With r2SCAN on HSE06 geometries, we obtain for a $\mathrm{Be_{Si}}$ center in 4H-SiC (4H polytype, charge 0, spin 1, on the hexagonal site of Si, about Cs symmetry, nucleus: Si with 4 C at 1.87 to 1.90 Å, 1.87 Å from the atom with the most spin, mean of 2 alike, the higher in isotropic coupling's size of 2 such) (remark: the isotropic part lacks core polarization) an isotropic ²⁹Si hyperfine coupling a of 11.7 MHz and an axial ²⁹Si hyperfine coupling b (A∥ = a + 2b) of -0.85 MHz.